TaTl3Se2S2 [Fmm2] by HSE06 → theoretical band gap Eg 2.56 eV
Ag2MgO4 [I41/amd] by r²SCAN+U+rVV10 → atomic volume 13.1 Å³/atom
zinc orthostannate [P4_122] by r²SCAN, quasi-harmonic to first order → mean linear thermal expansion coefficient at 300 K from r2SCAN 7.3 ppm/°C, average linear thermal expansion coefficient from 300 to 1000 K calculated with r2SCAN 8.7 ppm/°C, mode-averaged Grüneisen parameter at 300 K calculated with the r²SCAN functional 1.25, αV BT (300 K, r²SCAN) 3.49 MPa/K
AlPd2Sr [Pnma], (101) facet by r2SCAN → E_vac − EF 2.43 eV
Mo7Cr [R-3m], (0001) surface by r2SCAN → E_vac − EF 3.95 eV
Ti6N5 [C2/m] by r2SCAN → particle elongation (Gibbs–Wulff construction) 1.03, degree of flatness of the equilibrium particle shape 1, fractional area of the dominant set of symmetry-equivalent faces on the Wulff polyhedron 67 %, mean specific surface energy of the Wulff polyhedron 1.654 J/m^2, formation energy of a 5 nm nanoparticle -1.695 eV atom⁻¹, sphericity of the Wulff shape 0.81
In3HfMg2 [Cmmm], (010) facet by BEEF-vdW, on RPBE's structures → adsorption energy ΔE_H calculated with the BEEF-vdW functional 0.06 eV
Li4Ca3Si2N6 [C2/m], (001) surface by r2SCAN (remark: may be polar) → surface energy γ 1.43 J/m^2
YNiSi [Pnma] by r2SCAN → ΔEf -0.83 eV atom⁻¹
AgScSe2 [P3m1] by r²SCAN+rVV10 → incompressibility 66 GPa
Rh14Ca5B10 [Fmmm], (011) facet by r2SCAN → E_vac − EF 3.84 eV
CaSb4Te7 [P-3m1] by r2SCAN → net spin moment 0.00 Bohr magnetons per atom